Computed values

## In<sub>0.375</sub>Ga<sub>0.625</sub>As<sub>0.375</sub>Sb<sub>0.625</sub>/In<sub>0.5</sub>Al<sub>0.5</sub>As<sub>0.5625</sub>Sb<sub>0.4375</sub> heterostructure, (001) orientation, at the in-plane lattice constant of GaSb
HSE06+SOC results
barrier height for electrons going from In<sub>0.375</sub>Ga<sub>0.625</sub>As<sub>0.375</sub>Sb<sub>0.625</sub> to In<sub>0.5</sub>Al<sub>0.5</sub>As<sub>0.5625</sub>Sb<sub>0.4375</sub>: 0.367 eV
barrier height for holes going from In<sub>0.375</sub>Ga<sub>0.625</sub>As<sub>0.375</sub>Sb<sub>0.625</sub> to In<sub>0.5</sub>Al<sub>0.5</sub>As<sub>0.5625</sub>Sb<sub>0.4375</sub>: 0.339 eV
calculated bandgap of In<sub>0.375</sub>Ga<sub>0.625</sub>As<sub>0.375</sub>Sb<sub>0.625</sub>: 0.284 eV
calculated bandgap of In<sub>0.5</sub>Al<sub>0.5</sub>As<sub>0.5625</sub>Sb<sub>0.4375</sub>: 0.990 eV

## Al<sub>0.625</sub>Ga<sub>0.375</sub>N/GaN heterostructure, (0001) orientation, at the in-plane lattice constant of GaN
HSE06+SOC results
barrier height for electrons going from Al<sub>0.625</sub>Ga<sub>0.375</sub>N to GaN: -0.726 eV
calculated bandgap of Al<sub>0.625</sub>Ga<sub>0.375</sub>N: 4.31 eV
calculated bandgap of GaN: 3.22 eV

## cubic TaN(100)/tetragonal MgF<sub>2</sub>(100) Schottky contact
r2SCAN+rVV10 with HSE06 band edges results
remark: this method failed a lab check: a barrier's change between two metals on one substrate
electron injection barrier: 1.63 eV
hole injection barrier: 8.00 eV

## Si<sub>0.5</sub>Y<sub>0.5</sub>O<sub>1.27</sub>N<sub>0.32</sub> on a 4H-SiC substrate
r2SCAN with hybrid band edges results
remark: a learned potential made the glass; this method failed a lab check: barrier for electrons
ΔE<sub>c</sub> (Si<sub>0.5</sub>Y<sub>0.5</sub>O<sub>1.27</sub>N<sub>0.32</sub> relative to 4H-SiC): 1.45 eV